Simulation summary

D019 YAl3 [P63/mmc], Si substituting for Al, 1 in 18 by rev-vdW-DF2 -> D(E) averaged from about 0.4 eV below to about 0.4 eV above EF 0.282 states/eV per atom
SrCaInN [Cmcm], Pb substituting for Ca, 1 in 8 by GGA-PBEsol -> substitution energy E_sub 1.6 eV
Cs2TcF6 [P-3m1] by TM -> D(E) averaged from about 0.4 eV below to about 0.4 eV above EF 0.932 states/eV per atom
TiNbGaC [P63mc], V_Ga^{0} defect, 32-site supercell, all Δμ = 0 relative to the elemental phases by HSE (remark: doubtful: it includes the strain energy of another functional's geometry) -> defect formation enthalpy ΔHf 3.2 eV
Sn2Cd6TeSSe6 [Amm2] by BEEF-vdW -> volume per atom 26 Å^3/atom
orthorhombic calcium titanium trioxide [Pnma], As_O defect (5-fold site), 1 of 24 replaced by HSE -> calculated energy gap between occupied and unoccupied states 1.343 eV, net μ_spin per cell 1 μ_B, largest atomic spin magnetic moment 0.394 μ_B
CaPtPdGa5 (100) surface [Imm2], 9.8 Å thick film by OFR2 (remark: doubtful: it includes the strain energy of another functional's geometry) -> specific surface energy 1.0 J m-2
K2SrCd2O4 [C2/m] by HSE -> calculated largest gap near EF 2.739 eV, calculated energy gap between occupied and unoccupied states 2.739 eV
Sc4Au3Sn (10-10) surface [R-3m], 5.6 Å thick film by GGA-PBEsol -> D(E) averaged from about 0.2 eV below to about 0.2 eV above EF 0.727 states/eV per atom
RuRh3 [Pm-3m], neutral Ru vacancy, 32-atom cell by r²SCAN -> D(E) averaged from about 0.4 eV below to about 0.4 eV above EF 1.161 states/eV per atom
Ti4SiC2S (11-20) surface [P-6m2], 4.6 Å thick film by HSE -> calculated Eg 0.0 eV
Sc3VRu4 [P4/mmm], Hf_Sc defect (14-fold site), 1 of 12 replaced by HSE12s -> D(E) averaged from about 0.4 eV below to about 0.4 eV above EF 0.322 states/eV per atom